DFT results

Crystal; Symmetry; System; Method; Result
TlSnGaF6; P3; -; r2SCAN+rVV10; mh* (harmonic average over directions) 2.897 mₑ
In3Te4; R-3m; sheared by +2.25% between the [11-20] and [0001] axes; r2SCAN+D3(BJ); "DOS within ~0.2 eV of EF 0.193 states/eV per atom; strain energy per atom 0.512 meV atom⁻¹; σ_shear 0.241 GPa"